Computed values

r2SCAN+rVV10 run on Ba₅Sr₅Bi₆ in No. 38 finished: number of interstitial electrons per formula unit = 0.59